Calculated properties

MACE-MPA-0 (machine-learned potential) gives Fe substituting for Mo in W<sub>3</sub>MoS<sub>3</sub>Se<sub>5</sub> (space group Pm) (sublattice concentration 1/4) (remark: doubtful: it includes the strain energy of another functional's geometry) a substitution energy E<sub>sub</sub> of 2.0 eV.
r2SCAN predicts that Nb substituting for V (next to 8 Pd and 4 V) in V3Pd5 (space group Cmmm) (1 in 12) has a substitution energy E<sub>sub</sub> of -0.1 eV.
r2SCAN gives the (100) surface of HfTi4C5 (space group I4/m) (10.3 Å film) an E<sub>vac</sub> − E<sub>F</sub> of 4.2 eV.
r2SCAN predicts that a neutral missing Rb atom in RbAgF<sub>2</sub> (space group R-3m) (28-atom supercell) has a total magnetic moment per cell of 1 μB and a maximum spin magnetic moment on a single atom of 0.100 μB.
HSE06 gives a freestanding sheet of W<sub>2</sub>SnS<sub>5</sub>Te (space group Cm) (1 layer thick) (remark: doubtful) an E<sub>vac</sub> − E<sub>CBM</sub> of 5.3 eV.
DD-r²SCANH gives MgC2 (space group P42/mnm) a calculated largest eigenvalue gap in the neighborhood of the Fermi level of 4.820 eV and a calculated energy gap between occupied and unoccupied states of 4.820 eV.
HSE06 gives a (11-20)-oriented InSnBr<sub>3</sub> surface (space group R3c) (t<sub>film</sub> = 11.9 Å) (remark: doubtful: the cells may differ in a second way, such as a distortion that only some of them made, so their differences needn't come from the stated change) an E<sub>vac</sub> − E<sub>CBM</sub> of 3.3 eV.
SOGGA predicts that a (100)-oriented HfNb<sub>2</sub>Sn surface (space group P2<sub>1</sub>/m) (t<sub>film</sub> = 12.7 Å) (remark: doubtful: it includes the strain energy of another functional's geometry) has a surface formation energy of 2.4 J m-2.
r2SCAN gives P substituting for N (next to 3 Ga and 1 In) in InGa<sub>3</sub>N<sub>2</sub>As<sub>2</sub> (space group R3m) (sublattice concentration 1/8) a unit-cell parameter a of 3.673 Å, a unit-cell parameter c of 37.69 Å, an average distance from the dopant site to its 4 nearest neighbors of 2.455 Å and a change in cell volume per atom of 2.836 %.
r2SCAN predicts that Cu substituting for Ta in Ba<sub>2</sub>LaTaO<sub>6</sub> (space group R-3) (sublattice concentration 1/4) has a unit-cell parameter a of 6.093 Å, a unit-cell parameter c of 14.77 Å, an average distance from the dopant site to its 6 nearest neighbors of 1.925 Å and a change in cell volume per atom of -2.289 %.
HSE03 predicts that a (100) slab of Mn2YGeSi (ca. 8 Å thick, outermost manganese exchanged for iron) (remark: doubtful) has an E<sub>vac</sub> − E<sub>F</sub> of 4.0 eV.
SevenNet-l3i5 (machine-learned potential) gives CaTaNbRu<sub>3</sub> (space group I4/mmm) a compression modulus of 130 GPa.
PET-OMAD-S+D3(BJ) (machine-learned potential) predicts that SrScAgSeTe<sub>2</sub> (space group Cmcm) has a mean atomic volume of 25 Å3/atom.
r2SCAN gives FePtPd<sub>3</sub>Ni<sub>3</sub> (space group P-4m2) a unit-cell parameter a of 3.720 Å and a unit-cell parameter c of 7.608 Å.
r²SCAN+rVV10 predicts that Ti4IrAu (space group P4/mmm) has a DOS within ~0.4 eV of E<sub>F</sub> of 0.513 states/eV per atom.
HSE06 gives a thin film exposing the (001) face of FeRh<sub>2</sub>Al<sub>8</sub> (~11 Å thick, indexed on the ordered crystal's axes, outermost Al replaced by In) a DOS within ~0.2 eV of E<sub>F</sub> of 0.190 states/eV per atom.
r2SCAN predicts that RhNiZn<sub>2</sub> (space group Fm-3m) has a DOS within ~0.2 eV of E<sub>F</sub> of 0.349 states/eV per atom and an average Fermi velocity of 5.525 10⁵ m/s.
HSE06 predicts that a (100)-oriented CaPd<sub>2</sub>SiP surface (space group I4mm) (t<sub>film</sub> = 4.1 Å) (remark: doubtful) has an E<sub>vac</sub> − E<sub>F</sub> of 3.8 eV.
HSE06 gives a neutral missing Sb atom in Ca<sub>5</sub>Zn<sub>2</sub>Sb (space group Fmmm) (32-atom supercell) a DOS within ~0.4 eV of E<sub>F</sub> of 0.698 states/eV per atom.
r²SCAN+D3(BJ)-ATM predicts that a (001)-oriented K<sub>2</sub>Na<sub>2</sub>ThO<sub>4</sub> surface (space group C2/m) (t<sub>film</sub> = 7.1 Å) has an IP of 2.8 eV.
r²SCAN+rVV10 predicts that a (110)-oriented ZrNiCuAl surface (space group F-43m) (t<sub>film</sub> = 4.3 Å) has an IP of 4.1 eV.
HSE06 predicts that TaRuCo2 (space group I4/mmm) has a calculated bandgap of 0.0 eV.
HSE06 gives a thin film exposing the (11-20) face of LaY<sub>4</sub>Al<sub>2</sub> (~8 Å thick, indexed on the ordered crystal's axes, outermost Al replaced by Cd) a DOS within ~0.2 eV of E<sub>F</sub> of 0.835 states/eV per atom.
HSE06 predicts that Pt substituting for Pd in Cs<sub>2</sub>PbPdCl<sub>6</sub> (space group Fm-3m) (sublattice concentration 1/4) has a DOS within ~0.4 eV of E<sub>F</sub> of 0.329 states/eV per atom.